Calculated properties

r2SCAN meta-GGA gives Zn2GaAl (C2/m) (at 12 GPa) a lowest optical phonon at the zone centre (negative if imaginary) of 92.54 cm⁻¹.

DFT (PBEsol) predicts that MgHg2Pb2S5 (Imm2) has a lowest optical phonon at the zone centre (negative if imaginary) of -39.84 cm⁻¹.

PET-MAD-S 1.6 (machine-learned potential) gives ordered CdSiP0.5Sb0.5As (C2) (+1% axial strain in the [010] direction) a lowest optical phonon at the zone centre (negative if imaginary) of 49.05 cm⁻¹.

HSE06 hybrid DFT gives SnTiSiGeO7 (P1) (on the lattice of SnHfSiGeO7) a lowest optical phonon at the zone centre (negative if imaginary) of 72.47 cm⁻¹.

r2SCAN meta-GGA predicts that titanium silver bromide (TiAgBr6) (P-1) has a lowest optical phonon at the zone centre (negative if imaginary) of 43.68 cm⁻¹.

r2SCAN meta-GGA gives tetragonal YC2 (I4/mmm) (-1% axial strain in the [110] direction) a lowest optical phonon at the zone centre (negative if imaginary) of 322.9 cm⁻¹.

HSE06+D3(BJ) predicts that Sc2GeSe4 (R-3m) has a lowest optical phonon at the zone centre (negative if imaginary) of -32.58 cm⁻¹.

DFT-LDA predicts that zinc selenide (ZnSe) (Fm-3m) (+3% isotropic strain within the (001) plane) has a lowest optical phonon at the zone centre (negative if imaginary) of -52.49 cm⁻¹.

In the lab, SiC (4H, P63mc) shows a thermal conductivity of 490 W/(m K) (300 K). In the lab, SiC (6H, P63mc) shows a thermal conductivity of 273 W/(m K) (single crystal, along c, 300 K, semi-insulating). In the lab, SiC (hexagonal α, P63mc) shows a thermal conductivity of 490 W/(m K) (single crystal, in the basal plane, 298 K). r2SCAN meta-GGA gives SiC (P42/mnm) a lowest optical phonon at the zone centre (negative if imaginary) of 156.3 cm⁻¹, a mean lattice thermal conductivity at 300 K of 427.4 W/(m K), a lattice thermal conductivity across the c axis at 300 K of 363.8 W/(m K), a lattice thermal conductivity along the c axis at 300 K of 554.5 W/(m K) and a mean lattice thermal conductivity at 300 K with a single isotope of each element of 466.3 W/(m K).

r2SCAN meta-GGA gives ordered Sn0.5Ge1.5C (Cm) (P = 2 GPa) a lowest optical phonon at the zone centre (negative if imaginary) of 73.96 cm⁻¹.

PET-MAD-S 1.6 (machine-learned potential) predicts that BaAl2AuZn intermetallic (I4mm) has a lowest optical phonon at the zone centre (negative if imaginary) of 79.36 cm⁻¹.

PET-OMat-S (machine-learned potential) gives TiZnSb (P4/nmm) a lowest optical phonon at the zone centre (negative if imaginary) of 60.93 cm⁻¹.